DFT results

gaseous GaBr3(SMe2)⁺, doublet, cation of: tribromo(dimethyl sulfide)gallium by ωB97X-D3(BJ) => max. bond angle Br-Ga-S 111 deg